DFT results

We ran GGA-PBE on rhombohedral PbSn (R3̄m) and found that its density of states within about 0.2 eV of the Fermi level is 0.524 states/eV per atom and its mean Fermi velocity is 13.31 10⁵ m/s.